Simulation summary

Task: estimate the DFT-r2SCAN result for Hf5CuSn3 (P63/mcm).
Answer: electron occupation of the 5p subshell per tin atom 3.0 and occupied Sn 5p band center relative to the Fermi level -2.97 eV

Task: estimate the DFT-r2SCAN result for Mg3Pt12Sb (P4/mmm).
Answer: shortest Mg–Pt distance 2.76 angstrom, nearest-neighbour spacing d(Pt–Pt) 2.77 angstrom and shortest Pt–Sb distance 2.79 angstrom

Task: estimate the DFT-r2SCAN result for Sr₂MgPd₃Sn₄ (P4̄m2).
Answer: bulk modulus 70 GPa

Q: What does r2SCAN+U+rVV10 give for MnGa₂I₆Cl₂ (C2/m)?
A: The V/N is 36 Å3/atom.